Computed values

When the reaction of the F⁻ anion with Zr(OH)3–OZr(OH)3 (model compound for ZrO2) that cleaves the Zr–O linkage in water (6 further explicit waters, etchant at 1 mol/L, an alternative to the lowest path found, a path on which the metal first binds the new group) is calculated with ωB97M-V/C-PCM//B3LYP-D4 (remark: this method missed its lab check; the metal has fewer neighbors than in many solids, so may react far more easily than its film; the metal may hold too few waters; ωB97M-V's barriers on metals are below measured ones; forms with a further bridge, which can be much lower, were left out), the Gibbs free energy barrier at 25 °C (largest rise from the reactants or any preceding minimum) is 68.4 kJ/mol.

We ran r2SCAN-D4/SMD//B3LYP-D4 on Si(SiH3)(OH)2-H + HF + H3O⁺ (aq), Si-H bond cleavage (Si cluster) (3 further explicit waters, etchant at 1 mol/L, its parts already together, an alternative to the lowest path found, associative path) (remark: this method missed its lab check) and found that its Gibbs free energy barrier at 25 °C (largest rise from the reactants or any preceding minimum) is 55.3 kJ/mol.

When Br2-driven aqueous oxidation of Si-H in the Si(OSiH3)3-H model cluster of native silicon oxide (3 further explicit waters, etchant at 1 mol/L, one-step oxidation) is calculated with PBE0-D3(BJ)/SMD//B3LYP-D4 (remark: this method missed its lab check), the Gibbs free energy barrier at 25 °C (largest rise from the reactants or any preceding minimum) is 59.6 kJ/mol and the log10 of the Eyring rate constant per bond (s⁻¹) at 25 °C and 1 M etchant is 2.3.

We ran PBE0-D3(BJ)/SMD//B3LYP-D4 on the aqueous cleavage of the W-N bond of WO2(OH)-NHWO2OH (a cluster model of the oxidised surface of a nitride of W) by H3PO4 (3 further explicit waters, etchant at 1 mol/L, an alternative to the lowest path found, a path on which the metal first binds the new group) (remark: this method missed its lab check; the metal has fewer neighbors than in many solids, so may react far more easily than its film; the metal may hold too few waters; ωB97M-V's barriers on metals are below measured ones; forms with a further bridge, which can be much lower, were left out) and found that its Gibbs free energy barrier at 25 °C (largest rise from the reactants or any preceding minimum) is 30.3 kJ/mol.